Simulation summary

| Formula | Space group | System | Method | Remark | Result | expt. |
|---|---|---|---|---|---|---|
| CsI | Fm-3m | +3% biaxial strain in the (001) plane | GW (G₀W₀@PBE) | - | theoretical band gap 5.87 eV | unstrained CsI (Pm-3m): band gap 6.4 eV |
| WS2 | P63/mmc | +3% uniaxial strain along [11-20], other dimensions held | PBE | - | theoretical band gap 0.90 eV | unstrained WS2 (2H, P63/mmc): band gap 1.35 eV (bulk) |
| MgPd6Au | P4/mmm, no. 123 | under biaxial strain of +4.5% in the (110) plane, other dimensions fixed | PBEsol | - | density of states within about 0.2 eV of the Fermi level 1.093 states/eV per atom; energy relative to the unstrained cell 63.02 meV/atom; mean in-plane stress, positive in tension 13.27 GPa | - |
| ScSn3Si4 | Pm-3m | -0.75% biaxial strain in the (001) plane | PBE | - | density of states within about 0.2 eV of the Fermi level 0.606 states/eV per atom; energy relative to the unstrained cell 1.384 meV/atom; mean in-plane stress, positive in tension -1.260 GPa | - |
| ZnO | - | 2D slab | HSE06 | - | ionization energy 5.73 eV | - |
| ordered ZnS0.5Te0.5 | P-4m2, no. 115 | (110) biaxial strain, ε = -2.25% | PBE | - | hole mass (harmonic mean over directions) 0.231 m_e; energy relative to the unstrained cell 6.038 meV/atom; mean in-plane stress, positive in tension -1.704 GPa | - |
| HfSi2N4 | P2_1/m, no. 11 | in the GeSi2N4 lattice | PBEsol | doubtful | mean electron effective mass 1.11 m_e | - |
| ScTi3N4 | Pm-3m, no. 221 | - | PET-OMat-S (machine-learned potential) | - | formation energy -1.81 eV/atom | - |